DFT results

formula; space group; case; theory; lattice constant a [Å]; lattice constant c [Å]; mean distance from the doped site to its 6 nearest neighbours [Å]; change in volume per atom [%]
NbS; P3m1, trigonal; hafnium replacing niobium (HfNb), substituted fraction x = 1/18; DFT-r2SCAN; 3.306; 3.319; 2.542; 0.534